Zn3MgSe4 (P-43m), Cr dopant on a Zn site (CrZn), chemically ordered alloy
functional: r²SCAN with HSE06 band edges
remark: this method missed its lab check on levels
zero phonon line (electron capture at charge +1): 1.72 eV
relaxation energy (electron capture at charge +1): 0.34 eV
mean phonon energy (electron capture at charge +1): 24 meV
lower bound on the Huang Rhys factor (electron capture at charge +1): 13.9
classical barrier to nonradiative capture (electron capture at charge +1): 1.43 eV
emission width at 300 K (electron capture at charge +1): 0.32 eV

a 3-atom Zn cluster on bare ZrN(100), lowest form found, unreacted with the surface
functional: DFT-PBEsol
remark: the same calculation in r2SCAN+rVV10 missed its lab check
binding energy per atom against isolated adatoms (positive if bound): 0.23 eV
energy per atom relative to the bulk metal: 0.65 eV
binding energy per atom against free atoms (positive if bound): 0.94 eV

amorphous In-Zn oxide (In:Zn = 1:5), O atom (bonded to 1 In and 3 Zn; 2.96 Å from the defect) at an O vacancy holding one H (charge -1; as H on metal; the missing O was bonded to 1 In and 3 Zn; nearest metals Zn at 1.9 Å, Zn at 2.0 Å, Zn at 2.1 Å, In at 2.6 Å and Zn at 3.1 Å)
functional: HSE06 on r²SCAN geometries
remark: such values missed their lab check; a learned potential made the glass; metals trap two of the electrons, and in HSE06 such forms are almost never as stable as charge +1
quadrupole coupling C_Q of ¹⁷O: 2.68 MHz

BZO (Pm-3m), cubic perovskite, [111] uniaxial-stress tensile loading, transverse and shear stresses relaxed
functional: DFT-PBEsol
remark: the same calculation in r2SCAN missed its lab check; in r2SCAN an instability sets in before the peak
ideal tensile strength (first peak of the true stress): 53.3 GPa

substitutional Ti on the Al site at the Σ7(321)[-111] symmetric tilt grain boundary in CsCl-type NiAl, number of solute atoms per unit GB area = 1.09 nm⁻²
functional: RPBE
remark: not checked against measurements
segregation energy from the same sort of site in bulk NiAl (negative if bound) (most stable site): -0.28 eV

C substituting for Si at the coincidence interface of B20 CoSi(001) with bcc Ta(110), Γ = 1/1.15 atoms/nm², 6:15 interface supercell, twisted by 1°, Ta lattice strained 2.7% and -3.2%
functional: DFT-PBEsol
remark: the same calculation in r2SCAN missed its lab check; an idealized interface, with no sites tried inside the Ta; a lower structure may exist; a lower, rearranged form isn't counted; the interface was relaxed in a higher electronic state; the conductor would break within itself first
Rice-Wang change in the work of separation per solute atom (negative if embrittling) (solute on the CoSi fracture surface): 1.40 eV

RhAl (Pm-3m), dissolved Bi, rich limits set by the pure elements or spontaneous vacancies, ignoring other compounds
functional: optB86b-vdW on r²SCAN geometries
remark: the same calculation in r2SCAN missed its lab check; may not be converged with the cell's size; this route is in doubt
equilibrium activation energy of diffusion by Rh vacancies, from its most stable site (Rh-rich): 7.82 eV
equilibrium activation energy of diffusion by Rh vacancies, from its most stable site (Al-rich): 2.79 eV

outward diffusion of C at the TiN(100) surface, C coverage 1.4 nm⁻², lowest-energy subsurface site (depth ≤ 2.15 Å) → lowest-energy adsorption site
functional: RPBE + harmonic transition-state theory on rescaled rev-vdW-DF2 geometries and vibrations
remark: not checked against measurements; a host atom moved far off its site
log10 of the rate constant in s⁻¹ (200 °C): 3.6
log10 of the rate constant in s⁻¹ (300 °C): 5.3
log10 of the rate constant in s⁻¹ (400 °C): 6.4